Computed values

| Formula | Symmetry | Method | Result | experiment |
|---|---|---|---|---|
| Cs$_{2}$SrCaBi$_{2}$ | P2$_{1}$/m, #11 | r²SCAN+rVV10 | ρ 5.22 g/cm³; energy above the convex hull of competing phases 30 meV atom⁻¹; cohesive energy E$_{c}$ 2.69 eV per atom | - |
| CuHgO2 | I41/a | r2SCAN meta-GGA | ρ 9.53 g/cm³; cohesive energy E$_{c}$ 3.05 eV per atom | - |
| Cu$_{2}$SnBr$_{6}$ | Cm, #8 | r²SCAN+rVV10 | ρ 4.92 g/cm³; cohesive energy E$_{c}$ 2.82 eV per atom | - |
| Rb$_{2}$MgGe$_{4}$ | F$\bar{4}$3m, #216 | r2SCAN meta-GGA | ρ 3.71 g/cm³; cohesive energy E$_{c}$ 2.86 eV per atom | - |
| La$_{4}$O$_{4}$S$_{3}$ | Amm2, #38 | vdW-DF-cx | ρ 5.55 g/cm³; energy above the convex hull of competing phases 1 meV atom⁻¹ | - |
| NpNiB4 | P4/mmm | r2SCAN meta-GGA | ρ 9.42 g/cm³; energy above the convex hull of competing phases -28 meV atom⁻¹; cohesive energy E$_{c}$ 6.19 eV per atom; total density of states (TDOS) at E$_{F}$ 0.34 per eV per atom | - |
| Mg$_{3}$Sb$_{2}$ | P$\bar{4}$m2, #115 | r2SCAN meta-GGA | ρ 3.59 g/cm³; cohesive energy E$_{c}$ 2.54 eV per atom | Mg3Sb2 (α, P-3m1): density 4.088 g/cm³ |
| ReO$_{3}$ | P6$_{3}$/mmc, #194 | DFT (PBE) | ρ 7.20 g/cm³; energy above the convex hull of competing phases 473 meV atom⁻¹; cohesive energy E$_{c}$ 5.50 eV per atom; total density of states (TDOS) at E$_{F}$ 0.38 per eV per atom | ReO3 (Pm-3m): density 7.43 g/cm³ |
| Mn$_{2}$ReO$_{7}$ | R$\bar{3}$m, #166 | r2SCAN meta-GGA | ρ 5.77 g/cm³; cohesive energy E$_{c}$ 5.24 eV per atom | - |
| WRe$_{2}$C | Pnma, #62 | r2SCAN meta-GGA | ρ 18.87 g/cm³; energy above the convex hull of competing phases 249 meV atom⁻¹; cohesive energy E$_{c}$ 7.51 eV per atom; total density of states (TDOS) at E$_{F}$ 0.49 per eV per atom | - |
| NbSn$_{13}$ | P4/m, #83 | r2SCAN meta-GGA | ρ 7.03 g/cm³; energy above the convex hull of competing phases 120 meV atom⁻¹; cohesive energy E$_{c}$ 3.39 eV per atom; total density of states (TDOS) at E$_{F}$ 0.47 per eV per atom | - |
| NbS | P$\bar{6}$m2, #187 | r2SCAN meta-GGA | ρ 6.64 g/cm³; energy above the convex hull of competing phases 81 meV atom⁻¹; cohesive energy E$_{c}$ 5.76 eV per atom; total density of states (TDOS) at E$_{F}$ 0.63 per eV per atom | - |
| YCoC$_{2}$ | Cc, #9 | r2SCAN meta-GGA | ρ 5.96 g/cm³; energy above the convex hull of competing phases -64 meV atom⁻¹; cohesive energy E$_{c}$ 6.41 eV per atom; total density of states (TDOS) at E$_{F}$ 0.32 per eV per atom | - |
| KAgO$_{2}$ | Cmcm, #63 | r2SCAN meta-GGA | ρ 3.98 g/cm³; energy above the convex hull of competing phases 8 meV atom⁻¹; cohesive energy E$_{c}$ 3.13 eV per atom | - |
| MgV$_{2}$O$_{4}$ | P1, #1 | r²SCAN+U | ρ 4.23 g/cm³; energy above the convex hull of competing phases 38 meV atom⁻¹ | MgV2O4 (magnesiocoulsonite, spinel, Fd-3m): density 4.31 g/cm³ (natural mineral) |
| Rb$_{2}$AlCrF$_{6}$ | Fm$\bar{3}$m, #225 | r²SCAN+U | ρ 4.07 g/cm³; energy above the convex hull of competing phases 171 meV atom⁻¹ | - |
| CeRhGe$_{2}$ | Cmcm, #63 | r2SCAN meta-GGA | ρ 8.01 g/cm³; energy above the convex hull of competing phases 0 meV atom⁻¹; cohesive energy E$_{c}$ 5.17 eV per atom; total density of states (TDOS) at E$_{F}$ 0.69 per eV per atom | - |
| MnFeC | P2/m | r2SCAN meta-GGA | ρ 6.89 g/cm³; energy above the convex hull of competing phases 83 meV atom⁻¹; cohesive energy E$_{c}$ 5.13 eV per atom; total density of states (TDOS) at E$_{F}$ 0.43 per eV per atom | - |
| Mn$_{5}$Co$_{7}$Si$_{4}$ | P$\bar{4}$3m, #215 | DFT (PBE) | ρ 7.45 g/cm³; energy above the convex hull of competing phases 7 meV atom⁻¹; cohesive energy E$_{c}$ 4.96 eV per atom; total density of states (TDOS) at E$_{F}$ 0.50 per eV per atom | - |
| MnAuF$_{5}$ | Cm, #8 | r²SCAN+U | ρ 4.65 g/cm³; energy above the convex hull of competing phases 187 meV atom⁻¹ | - |
| PbSe | P6$_{3}$/mmc, #194 | r²SCAN+rVV10 | ρ 8.18 g/cm³; cohesive energy E$_{c}$ 3.52 eV per atom | PbSe (Fm-3m): density 8.15 g/cm³ (300 K), cohesive energy 523 kJ/mol, or 2.71 eV per atom (heats of formation) |
| ordered Rb$_{0.5}$Li$_{0.5}$F | C2/c, #15 | r2SCAN meta-GGA | ρ 3.48 g/cm³; energy above the convex hull of competing phases 4 meV atom⁻¹; cohesive energy E$_{c}$ 4.04 eV per atom | - |
| Nb$_{3}$B$_{3}$C | Cmcm, #63 | DFT (PBE) | ρ 7.28 g/cm³; energy above the convex hull of competing phases -9 meV atom⁻¹; cohesive energy E$_{c}$ 7.53 eV per atom; total density of states (TDOS) at E$_{F}$ 0.23 per eV per atom | - |
| NbCo | Pm-3m | r2SCAN meta-GGA | ρ 8.62 g/cm³; energy above the convex hull of competing phases -44 meV atom⁻¹; cohesive energy E$_{c}$ 5.71 eV per atom; total density of states (TDOS) at E$_{F}$ 0.37 per eV per atom | - |